Calculated properties

Compound	Symmetry	System	Functional	Shortest Co–Co distance [angstrom]	Shortest Co–Si distance [angstrom]	Shortest Si–Si distance [angstrom]
CoSi2	Fm-3m	randomly located cobalt vacancy defects (V_Co), 9% of Co sites, equivalent to 2.9 per 100 total lattice sites	GGA-PBEsol	3.55	2.26	2.37
CoSi	P2_13	randomly located cobalt vacancy defects (V_Co), 6% of Co sites, equivalent to 3.1 per 100 total lattice sites	GGA-PBEsol	2.66	2.23	2.55